First-principles data

compound	symmetry	theory	Frohlich mass (hole) [m_e]	Frohlich mass (electron) [m_e]
ordered In0.875Al0.125P	F-43m	r2SCAN	0.55	0.11
Bi2O2Se	I4/mmm	r2SCAN	0.94	0.20
hexagonal Li2O2	P63/mmc	r2SCAN	5.3	1.1
BaO9Si4	P-6c2	r2SCAN	3.4	0.62
GaAl7N8	Cm	r2SCAN	1.5	0.31
N3PZn2	Cmc21	r2SCAN	0.93	0.34
LiO6Sr3Ta	R-3c	r2SCAN	3.3	1.1
As4BeCdGe2	I-4	r2SCAN	0.28	0.22
Hf(AsO4)F	C2/m	r2SCAN	7.2	1.5
YTaO4	P21/c	r2SCAN	3.2	2.0
Ag2CdGeS4	Pna21	r2SCAN	1.2	0.17
CaNO2Ta	Pmc21	r2SCAN	2.0	0.78
AsCa3N	Pnma	r2SCAN	0.47	0.42